Computed values

Compound & System & Method & Remark & Result \\
\hline
Pca2₁ Hf₀.₅Zr₀.₅O₂ with 3.12% Sr on cation sites, compensated by vacancies on 1.56% of O sites & (111) film at -1% biaxial strain, one quasi-random Zr16Hf15SrO63 cell, uniform polarization reversal with the polar and spacer layers swapping roles & DFT-r2SCAN & not checked against measurements & ferroelectric switching barrier 53.5 meV per formula unit; E_reversed − E_initial (dopants fixed in place) 23.7 meV per formula unit; spontaneous polarization P_s (half the switched charge along c) 48.6 μC/cm² \\
Ce-doped polar orthorhombic Hf₀.₅Zr₀.₅O₂ (Pca2₁) with Ce on 12.5% of cation sites & (001) film at -2% biaxial strain, one quasi-random Hf14Zr14Ce4O64 cell, uniform polarization reversal with the polar and spacer layers swapping roles & HSE06 on r²SCAN+rVV10 geometries & not checked against measurements & ferroelectric switching barrier 35.8 meV per formula unit \\